We ran r²SCAN on Cd on Ga's site next to Si on Ga's site in wurtzite GaN in P63mc (charge 0, C1 symmetry, local vibrational mode: the 7th highest of 10 found about its light atoms, mostly of atoms other than the defect's Si, in a phonon gap) (remark: its lab check passed, but had no case like this; the defect has a further local mode, which wasn't calculated) and found that its ω_harm is 499 cm⁻¹ and its harmonic frequency ω with nitrogen-15 substituted for one nitrogen-14 atom at a distance of 1.73 Å from the defect's silicon is 489 cm⁻¹.
When the band of the rock of CH3 bonded to C (mixed with the rock of CH2 bonded to C and O; the highest in wavenumber of 3 such; one mode per cell) at the reacting site after the step O-H* + SiMe3(OEt) → O-SiMe2(OEt)* + CH4 on a-SiO₂ with 4.1 surface OH sites per nm² (cell area 1.5 nm²) is calculated with r²SCAN+rVV10 (remark: such values missed their lab check in r2SCAN+rVV10; one small patch, and a learned potential made the glass; the product may have lower forms), the harmonic vibrational wavenumber ν̃ is 1169 cm⁻¹.
We ran rev-vdW-DF2 on the band of the C-O stretch of CO bonded to Ru (mixed with the C-O stretch of CO bonded to W; 2 modes per cell) at the reacting site after the step W(CO)5* → W(CO)4* + CO* (earlier: W(CO)6 dissociates at its bond to CO) on Ru(0001) with no preadsorbed species (cell area 1.0 nm²) (remark: such values missed their lab check in r2SCAN+rVV10; the product may have lower forms) and found that its intensity-weighted centroid of the harmonic frequencies is 1960 cm⁻¹.